Calculated properties

SrNiO₂ [Pmmm, orthorhombic] was studied in r2SCAN+U, where its bulk modulus equals 119 GPa.